First-principles data

## isolated neutral Mg–Mg atom pair, lowest electronic state found, head-on collision, vs. center-of-mass energy
scalar-relativistic CCSD(T) results
remark: not checked against measurements
classical turning point at 1 eV: 2.442 angstrom
classical turning point at 3 eV: 2.045 angstrom
classical turning point at 10 eV: 1.503 angstrom
classical turning point at 30 eV: 1.085 angstrom
classical turning point at 100 eV: 0.797 angstrom
classical turning point at 300 eV: 0.573 angstrom

## an isolated pair of neutral H and Sr atoms, lowest electronic state found, head-on collision, by centre-of-mass energy
scalar-relativistic r2SCAN results
remark: not checked against measurements
classical turning point at 1 eV: 1.411 angstrom
classical turning point at 3 eV: 1.279 angstrom
classical turning point at 10 eV: 1.033 angstrom
classical turning point at 30 eV: 0.770 angstrom
classical turning point at 100 eV: 0.516 angstrom
classical turning point at 300 eV: 0.3203 angstrom

## isolated neutral Ar–Ge atom pair, lowest electronic state found, head-on collision, vs. center-of-mass energy
scalar-relativistic PBE0 results
remark: not checked against measurements
classical turning point at 1000 eV: 0.518 angstrom
classical turning point at 3000 eV: 0.3449 angstrom

## an isolated pair of neutral Fe and Pd atoms, lowest electronic state found, head-on collision, by centre-of-mass energy
scalar-relativistic PBE0 results
remark: not checked against measurements
classical turning point at 1000 eV: 0.603 angstrom
classical turning point at 3000 eV: 0.4267 angstrom

## isolated neutral Be–Te atom pair, lowest electronic state found, head-on collision, vs. center-of-mass energy
scalar-relativistic LDA results
remark: not checked against measurements
classical turning point at 1000 eV: 0.3739 angstrom
classical turning point at 3000 eV: 0.2331 angstrom

## isolated neutral Na–Sn atom pair, lowest electronic state found, head-on collision, vs. center-of-mass energy
scalar-relativistic Hartree-Fock results
remark: not checked against measurements
classical turning point at 1000 eV: 0.511 angstrom
classical turning point at 3000 eV: 0.3413 angstrom

## isolated neutral Be–As atom pair, lowest electronic state found, head-on collision, vs. center-of-mass energy
scalar-relativistic ωB97M-V results
remark: not checked against measurements
classical turning point at 1 eV: 1.598 angstrom
classical turning point at 3 eV: 1.481 angstrom
classical turning point at 10 eV: 1.257 angstrom
classical turning point at 30 eV: 0.990 angstrom
classical turning point at 100 eV: 0.708 angstrom
classical turning point at 300 eV: 0.506 angstrom

## an isolated pair of neutral C and Cr atoms, lowest electronic state found, head-on collision, by centre-of-mass energy
scalar-relativistic r2SCAN results
remark: not checked against measurements
classical turning point at 1000 eV: 0.3306 angstrom
classical turning point at 3000 eV: 0.2033 angstrom

## isolated neutral O–S atom pair, lowest electronic state found, head-on collision, vs. center-of-mass energy
scalar-relativistic PBE0 results
remark: not checked against measurements
classical turning point at 1000 eV: 0.330 angstrom
classical turning point at 3000 eV: 0.1996 angstrom

## an isolated pair of neutral V and Ru atoms, lowest electronic state found, head-on collision, by centre-of-mass energy
scalar-relativistic ωB97M-V results
remark: not checked against measurements
classical turning point at 1000 eV: 0.592 angstrom
classical turning point at 3000 eV: 0.4087 angstrom

## isolated neutral Na–Xe atom pair, lowest electronic state found, head-on collision, vs. center-of-mass energy
scalar-relativistic ωB97M-V results
remark: not checked against measurements
classical turning point at 1 eV: 2.468 angstrom
classical turning point at 3 eV: 2.107 angstrom
classical turning point at 10 eV: 1.726 angstrom
classical turning point at 30 eV: 1.368 angstrom
classical turning point at 100 eV: 1.019 angstrom
classical turning point at 300 eV: 0.773 angstrom

## isolated neutral Nb–Ta atom pair, lowest electronic state found, head-on collision, vs. center-of-mass energy
scalar-relativistic ωB97M-V results
remark: not checked against measurements
classical turning point at 300 eV: 0.932 angstrom
classical turning point at 1000 eV: 0.702 angstrom
classical turning point at 3000 eV: 0.519 angstrom

## isolated neutral Te–Hg atom pair, lowest electronic state found, head-on collision, vs. center-of-mass energy
scalar-relativistic LDA results
remark: not checked against measurements
classical turning point at 1 eV: 2.088 angstrom
classical turning point at 3 eV: 1.972 angstrom
classical turning point at 10 eV: 1.775 angstrom
classical turning point at 30 eV: 1.548 angstrom
classical turning point at 100 eV: 1.277 angstrom
classical turning point at 300 eV: 1.033 angstrom

## an isolated pair of neutral Na and Ca atoms, lowest electronic state found, head-on collision, by centre-of-mass energy
scalar-relativistic Hartree-Fock results
remark: not checked against measurements
classical turning point at 1 eV: 2.666 angstrom
classical turning point at 3 eV: 2.117 angstrom
classical turning point at 10 eV: 1.567 angstrom
classical turning point at 30 eV: 1.226 angstrom
classical turning point at 100 eV: 0.872 angstrom
classical turning point at 300 eV: 0.612 angstrom

## isolated neutral Lu–Os atom pair, lowest electronic state found, head-on collision, vs. center-of-mass energy
scalar-relativistic MP2 results
remark: not checked against measurements; lacks spin-orbit coupling, which matters here
classical turning point at 30 eV: 1.393 angstrom
classical turning point at 100 eV: 1.180 angstrom

## an isolated pair of neutral Ti and Kr atoms, lowest electronic state found, head-on collision, by centre-of-mass energy
scalar-relativistic r2SCAN results
remark: not checked against measurements; r2SCAN's free Ti atom has a configuration that isn't the lowest in CCSD(T)
classical turning point at 1 eV: 2.265 angstrom
classical turning point at 3 eV: 1.998 angstrom
classical turning point at 10 eV: 1.681 angstrom
classical turning point at 30 eV: 1.384 angstrom
classical turning point at 100 eV: 1.065 angstrom
classical turning point at 300 eV: 0.807 angstrom